Task: estimate the RPBE//rev-vdW-DF2 result for HF adsorbed on F-precovered Mo(321) with 10.8 F atoms per nm² (slab cell with a surface area of 1.11 nm²) (remark: the same calculation in rev-vdW-DF2 missed its lab check on clean surfaces; it binds differently on the clean surface).
Answer: adsorption energy difference from the bare surface (positive if weaker) 0.28 eV

Q: What does r2SCAN+rVV10//rev-vdW-DF2 give for NH3 adsorbed on Ru(0001) precovered with 1.3 (EtCp) per nm² (1.59 nm² cell) (remark: the same calculation in rev-vdW-DF2 missed its lab check on clean surfaces; the clean surface's cell may differ in width)?
A: The adsorption energy difference from the bare surface (positive if weaker) is 0.21 eV.

Q: What does optB88-vdW//rev-vdW-DF2 give for Rh(cyclo[C(CHCH3)CHCHCHCH]) adsorbed on Rh(111) precovered with 4.0 N per nm² (slab cell with a surface area of 1.01 nm²) (remark: the same calculation in rev-vdW-DF2 missed its lab check on clean surfaces; it binds differently on the clean surface)?
A: The adsorption energy difference from the bare surface (positive if weaker) is 0.01 eV.

Task: estimate the RPBE//rev-vdW-DF2 result for NH<sub>2</sub> adsorbed on a (111) iridium surface already carrying 1.9 acetylacetonate groups per square nanometer (1.61 nm² cell, acac: acetylacetonate) (remark: the same calculation in rev-vdW-DF2 missed its lab check on clean surfaces; the clean surface's cell may differ in width).
Answer: adsorption energy difference from the bare surface (positive if weaker) 0.09 eV

Task: estimate the r2SCAN+rVV10//rev-vdW-DF2 result for CH3 adsorbed on Al-terminated θ-CuAl2(001) precovered with 2.2 acac per nm² (1.83 nm² cell, acac: acetylacetonate) (remark: the same calculation in rev-vdW-DF2 missed its lab check on clean surfaces; the surface itself rearranges; the layer rearranges into a higher form than its reference, and a lower one may exist; the layer has a lower arrangement that the search missed; the clean surface's cell may differ in width).
Answer: adsorption energy difference from the bare surface (positive if weaker) -0.04 eV

Q: What does rev-vdW-DF2 give for Co(acac)2 adsorbed on Al/Co-terminated CoAl(110) precovered with 5.0 CH3 per nm² (1.6 nm² cell, acac: acetylacetonate) (remark: this method missed its lab check on clean surfaces; it binds differently on the clean surface)?
A: The adsorption energy difference from the bare surface (positive if weaker) is 1.71 eV.

Task: estimate the RPBE//rev-vdW-DF2 result for Ni(CH2CHCH2)Cp adsorbed on Al/Ni-terminated NiAl(110) precovered with 0.6 Ni(Cp) per nm² (slab cell with a surface area of 1.64 nm²) (remark: the same calculation in rev-vdW-DF2 missed its lab check on clean surfaces; the clean surface's cell may differ in width).
Answer: adsorption energy difference from the bare surface (positive if weaker) 0.12 eV

Task: estimate the optB88-vdW//rev-vdW-DF2 result for SiHCl<sub>3</sub> on Co/Si-terminated CoSi(100) with 7.7 preadsorbed O atoms/nm² (slab cell with a surface area of 1.17 nm²) (remark: the same calculation in rev-vdW-DF2 missed its lab check on clean surfaces; the surface itself rearranges; the layer rearranges into a lower form than its reference; an adsorbed state may be short-lived; it may split as it lands; a pose with a barely broken bond is lower; the layer has a lower arrangement that the search missed; it binds differently on the clean surface).
Answer: adsorption energy difference from the bare surface (positive if weaker) 0.27 eV

Task: estimate the optB88-vdW//rev-vdW-DF2 result for adsorbed SiHCl<sub>2</sub> on a NiSi(111) surface terminated by nickel and silicon and already carrying 1.9 acetylacetonate ligands per square nanometer (1.54 nm² cell, acac: acetylacetonate) (remark: the same calculation in rev-vdW-DF2 missed its lab check on clean surfaces; the clean surface's cell may differ in width).
Answer: adsorption energy difference from the bare surface (positive if weaker) 0.09 eV

Q: What does optB88-vdW//rev-vdW-DF2 give for cyclo[CCHCHCHCH] adsorbed on Si-terminated C54-TiSi2(111) precovered with 2.2 Ti(Cp) per nm² (slab cell with a surface area of 1.82 nm²) (remark: the same calculation in rev-vdW-DF2 missed its lab check on clean surfaces; the surface itself rearranges; the clean surface's cell may differ in width)?
A: The adsorption energy difference from the bare surface (positive if weaker) is 0.64 eV.